According to transition-state theory on ωB97M-V//r2SCAN+rVV10, the reaction O-H* + MoO2Cl2 → O-MoO2Cl* + HCl at a full inhibitor layer of butyl(dimethylamino)dimethylsilane (bound by SiMe2(nBu)(NMe2) + H* → SiC6H15* + C2H7N; 2.1 per nm²) on amorphous SiO2 film surface with an areal OH density of 4.1/nm² (1.45 nm² cell, gas at 10 Pa) (remark: not checked against measurements; one patch of a glass that a learned potential made; the slab has a lower form; with estimated vibrations) has a common logarithm of the net per-site reaction rate in s⁻¹ at 250 °C, competition from other reactions ignored of -4.6, a common logarithm of the net per-site reaction rate in s⁻¹ at 400 °C, competition from other reactions ignored of -3.6 and a common logarithm of the net per-site reaction rate in s⁻¹ at 550 °C, competition from other reactions ignored of -3.0.